{"compound": "trigonal In2SeS", "space_group": "P-3m1, trigonal", "system": "ε_biax = +0.5% in the (0001) plane", "method": "PBE+D3(BJ)", "cell parameter a [Å]": 3.965, "c-axis lattice parameter [Å]": 16.34, "density [g/cc]": 5.087, "nearest-neighbor distance averaged over all atoms [Å]": 2.596, "min. S–1NN distance [Å]": 2.550, "maximum distance from S to its first-shell neighbors [Å]": 2.550}